DFT results

With HSE06 ΔSCF on r2SCAN geometries, we obtain for Al on Zn's site next to a vacancy of S in zinc-blende ZnS [F-43m] (charge -1, atom: S with 1 Al at 2.32 Å and 3 Zn at 2.33 to 2.38 Å, 2.3 Å from the defect) (remark: such values missed their lab check, which had only other elements) a core-level S 2p binding-energy shift (relative to the perfect crystal) of -0.25 eV.